Simulation summary

With VASP (PBEsol with hybrid band edges), we obtain for a 4H-SiC crystal grown at 2200 °C (anion share 1) with Al incorporated at 10^20.2 cm⁻³ (remark: in holes, at the solubility limit) a base-10 logarithm of the doping limit per cm³ of 18.02.
Calculations on gallium-doped silicon grown at 1200 °C with a dopant concentration of 10^19.55 cm⁻³ with our DFT code (r²SCAN) (remark: in holes, at the solubility limit) yield a base-10 logarithm of the doping limit per cm³ of 20.51.
Calculations on a crystal of SnSe with sodium doping of 10^18.1 per cm³, thermally annealed at 350 °C following 500 °C growth at anion share 1 under hydrogen at 10^−4 bar with VASP (PBEsol with hybrid band edges) (remark: in holes, at the solubility limit) yield a base-10 logarithm of the doping limit per cm³ of 20.05.
Calculations on GaAs incorporating 20% GaP and 10^18.9 magnesium atoms per cm³, grown at 1000 °C with anion share 0.8 under a hydrogen pressure of 10^−2 bar and subsequently heat-treated at 500 °C with our DFT code (r²SCAN) (remark: in holes, at the solubility limit) yield a base-10 logarithm of the doping limit per cm³ of 19.79.
With HSE (33% exact exchange) defect energies in mass action, we obtain for GaAs, doped with 10^19.2 cm⁻³ Zn, grown at 850 °C with anion share 0.48 (remark: in holes, at the solubility limit) a base-10 logarithm of the doping limit per cm³ of 19.99.
With HSE (33% exact exchange) defect energies in mass action, we obtain for GaAs:Be (40% GaSb, [Be] = 10^18.85 cm⁻³, growth temperature 500 °C, anion share 0.5) (remark: in holes, at the solubility limit) a base-10 logarithm of the doping limit per cm³ of 19.36.
With HSE (25% exact exchange in Si, 33% in Ge) defect energies with mass action, we obtain for germanium containing 10^19.91 gallium atoms per cm³, grown in a 10^−1 bar hydrogen atmosphere at 760 °C and then heat-treated at 300 °C (remark: in holes, at the solubility limit) a base-10 logarithm of the doping limit per cm³ of 20.61.
With VASP (PBEsol), we obtain for a crystal of GaP with zinc doping of 10^18.3 per cm³, thermally annealed at 625 °C following 800 °C growth at anion share 0.9 under hydrogen at 10^−1.5 bar (remark: in holes, at the solubility limit) a base-10 logarithm of the doping limit per cm³ of 19.69.
With our DFT code (r²SCAN), we obtain for ZnTe, doped with 10^19.4 cm⁻³ Li, grown at 800 °C with anion share 1 (remark: in holes, at the solubility limit) a base-10 logarithm of the doping limit per cm³ of 20.32.
With VASP (PBEsol with hybrid band edges), we obtain for MoS$_2$:P (15% WS$_2$, [P] = 10^17.85 cm⁻³, growth temperature 650 °C, anion share 0.67) (remark: in holes, at the solubility limit) a base-10 logarithm of the doping limit per cm³ of 15.81.
With VASP (PBEsol with hybrid band edges), we obtain for germanium containing 10^15.5 Ga atoms/cm³ and 10^16 Sb atoms/cm³, heat-treated at 300 °C following growth in a 10^−1 bar hydrogen ambient at 900 °C (remark: in holes, at the solubility limit) a base-10 logarithm of the doping limit per cm³ of 20.67.
Calculations on WS$_2$ containing 10^20.7 Nb atoms/cm³, grown at 1100 °C and anion richness 0.8 (0 = anion-poor, 1 = anion-rich) with our DFT code (r²SCAN) (remark: in holes, at the solubility limit) yield a base-10 logarithm of the doping limit per cm³ of 20.87.
With our DFT code (r²SCAN), we obtain for ZnTe containing 10^17.4 As atoms/cm³, grown at 950 °C and anion richness 0.5 (0 = anion-poor, 1 = anion-rich) (remark: in holes, at the solubility limit) a base-10 logarithm of the doping limit per cm³ of 20.17.
Calculations on WSe2, doped with 10^20.6 cm⁻³ Nb, grown at 1100 °C with anion share 0.66 with HSE06 defect energies in mass action (remark: in holes, at the solubility limit) yield a base-10 logarithm of the doping limit per cm³ of 21.03.
Calculations on silicon grown at 1200 °C with boron and tin doping concentrations of 10^20.55 and 10^20.3 cm⁻³ with VASP (PBEsol with hybrid band edges) (remark: in holes, at the solubility limit) yield a base-10 logarithm of the doping limit per cm³ of 19.97.
Calculations on Ge with 50% Si, doped with 10^17.9 cm⁻³ Ga, grown at 750 °C with VASP (PBEsol) (remark: in holes, at the solubility limit) yield a base-10 logarithm of the doping limit per cm³ of 20.52.